Calculated properties

[DFT-PBEsol] Mg2Hg (Pnma, #62), (101) surface plane: vacuum work function = 3.8 eV
[DFT (r2SCAN)] Sr4Zn3Si5 (P6_3/mmc, #194), (11-22) surface plane: vacuum work function = 3.2 eV
[DFT (r2SCAN)] Ti4N5 (I4/m, #87), (130) surface plane: vacuum work function = 3.7 eV
[DFT (r2SCAN)] Ta5Mn3 (P4/mmm, #123), (110) surface plane, non-spin-polarized: vacuum work function = 4.6 eV
[DFT (r2SCAN)] Ir2Ag (P-3m1), (01-11) surface: vacuum work function = 5.1 eV
[DFT (r2SCAN)] YFe5B2 (Immm, #71), (010) surface plane: vacuum work function = 3.5 eV
[DFT (r2SCAN)] monoclinic Nb12O29, (20-1) surface plane: vacuum work function = 3.5 eV
[r²SCAN+rVV10] Hf2Sn (P6_3/mmc, #194), (21-30) surface plane: vacuum work function = 4.0 eV